Calculated properties

[r2SCAN] NiSi(010) (MnP prototype) with randomly placed, subsequently annealed O atoms at an areal density of 4.4 per nm², averaged over 2 configurations, surface cell area 114 Å²: average interfacial Ni-O bond length (added atoms to substrate) = 1.98 Å, average interfacial Si-O bond length (added atoms to substrate) = 1.67 Å